{"formula": "K2SbNbO6", "sg": "Fm-3m", "xc": "PBE", "static dielectric constant": 25.9}
{"formula": "Zr2MnCoSe2", "sg": "R3m", "case": "under biaxial strain of -3% in the (0001) plane, other dimensions fixed", "xc": "PBE", "energy relative to the unstrained cell [meV/atom]": 32.62, "mean in-plane stress, positive in tension [GPa]": -11.12}
{"formula": "TaN", "sg": "P63mc", "xc": "PBEsol", "remark": "doubtful", "mean Fermi velocity [10⁵ m/s]": 2.963}
{"formula": "MoSeTe", "case": "sheet", "xc": "r2SCAN", "mean in-plane Young's modulus of the sheet [N/m]": 92.29}